Calculated properties

Formula  Case  Method  Remark  Result
thermal ALD of NiSi on Ni/Si-terminated NiSi(010) (axes b < a < c) from NiCp(NO), then SiH3Cl  doses: 10 Pa for 2 s then 100 Pa for 10 s, with 5 s purges  a mean-field microkinetic model on rev-vdW-DF2 (worse than guessing on published processes)  this model missed its lab check; growth from the precursor alone may be false; the model has no sink for the precursor's carbon, so any that stays limits growth; no growth of NiSi, with solid Si3N4 favoured; that may be false, as this functional puts deposition too far uphill  net Ni growth per cycle (400 °C) 0.00 atoms/nm²; net Si growth per cycle (400 °C) 0.00 atoms/nm²
Ni deposition on an Ni(111) substrate by thermal ALD with sequential exposures to NiCl₂ and then HCOOH  doses: 10 Pa for 2 s then 100 Pa for 10 s, with 5 s purges  a mean-field microkinetic model on r2SCAN+rVV10//rev-vdW-DF2 (worse than guessing on published processes)  this model missed its lab check; growth may be false or begin too cold, as the functionals may put it too far downhill; no growth of Ni, with solid NiCl2 favoured  net Ni growth per cycle (100 °C) 0.00 atoms/nm²; net Ni growth per cycle (200 °C) 0.00 atoms/nm²